Simulation summary

| Formula | Theory | Remark | Relative enthalpy ΔH of the singlet TS in step 2 of 2 at 298 K (separated reactants as zero) [kJ mol⁻¹] |
|---|---|---|---|
| the gas-phase insertion RhCl3 + SiH2 → Rh(SiH2Cl)Cl2 | ωB97M-V//ωB97X-D3(BJ) | this method missed its lab check on activation energies; a ground state's spin is unsure | -404.9 |